With PBEsol, we obtain for randomly placed Ag atoms on Mo sites in Mo (Im-3m) (6.0 per 100 lattice sites) a minimum Ag–Ag nearest-neighbor distance of 2.69 Å, a shortest Ag–Mo distance of 2.72 Å and a minimum Mo–Mo nearest-neighbor distance of 2.54 Å.